compound; system; method; remark; result
a parallel bilayer of CdI2-type ZnCl2 on HfS2 in AbC BcA stacking; sites lettered from the bottom, anions in capitals, strained to a common lattice; rev-vdW-DF2; not checked against measurements; "E − E(AbC AbC) 10.00 meV per unit cell; vdW gap d_vdW (atomic plane to atomic plane) 3.104 Å; potential step (top vacuum minus bottom vacuum) 47.8 mV; in-plane rigid-layer mode frequency 13.5 1/cm; interlayer breathing mode frequency in the rigid-layer approximation 33.8 1/cm"
SnSSe/SnS2 heterobilayer (top/bottom) in AbC/CaB stacking, upper layer Se-Sn-S bottom to top; atomic planes listed from the bottom, A/B/C for anions, layers strained to share one in-plane unit cell; rev-vdW-DF2; "not checked against measurements; sensitive to the choice of valence shells"; "E − E(AbC AbC) 84.68 meV per unit cell; vdW gap d_vdW (atomic plane to atomic plane) 3.724 Å"
parallel bilayer of CdI2-type ZnBr2 with its upper layer shifted 7/12 of the cell's long diagonal from AbC CaB stacking; bottom-up stacking notation with anions in capitals, the AbC AbC registry lies at 1/3; r²SCAN+rVV10; not checked against measurements; "E − E(AbC AbC) 6.82 meV per unit cell; vdW gap d_vdW (atomic plane to atomic plane) 3.361 Å"
PtSSe/PtS2 heterobilayer (top/bottom) in AbC/CaB stacking, upper layer S-Pt-Se bottom to top; atomic planes listed from the bottom, A/B/C for anions, layers strained to share one in-plane unit cell; rev-vdW-DF2; "not checked against measurements; sensitive to the choice of valence shells"; "E − E(AbC AbC) 147.27 meV per unit cell; vdW gap d_vdW (atomic plane to atomic plane) 3.598 Å"
bilayer of ZrSSe (Se-Zr-S from the bottom) on ZrSSe (S-Zr-Se from the bottom) in AbC CaB stacking; stacking notation starts at the bottom, capitals mark anions; HSE06-D3(BJ) on r²SCAN+rVV10 geometries; "not checked against measurements; sensitive to the layer spacing, which this method didn't relax"; E − E(AbC AbC) 139.52 meV per unit cell
HfSSe/HfS2 heterobilayer (top/bottom) in AbC/CaB stacking, upper layer Se-Hf-S bottom to top; atomic planes listed from the bottom, A/B/C for anions, layers strained to share one in-plane unit cell; rev-vdW-DF2; "not checked against measurements; sensitive to the choice of valence shells"; "E − E(AbC AbC) 78.45 meV per unit cell; vdW gap d_vdW (atomic plane to atomic plane) 3.566 Å"
PtSSe/ZrS2 heterobilayer (top/bottom) in AbC/CaB stacking, upper layer Se-Pt-S bottom to top; atomic planes listed from the bottom, A/B/C for anions, layers strained to share one in-plane unit cell; r²SCAN+rVV10; not checked against measurements; "E − E(AbC AbC) 82.21 meV per unit cell; vdW gap d_vdW (atomic plane to atomic plane) 3.680 Å; potential step (top vacuum minus bottom vacuum) -591.3 mV"
bilayer of PtSSe (S-Pt-Se from the bottom) in AbC BcA stacking; stacking notation starts at the bottom, capitals mark anions; DFT-LDA; not checked against measurements; "E − E(AbC AbC) 100.31 meV per unit cell; vdW gap d_vdW (atomic plane to atomic plane) 2.915 Å; potential step (top vacuum minus bottom vacuum) 1142.7 mV; in-plane rigid-layer mode frequency 12.2 1/cm; interlayer breathing mode frequency in the rigid-layer approximation 29.9 1/cm"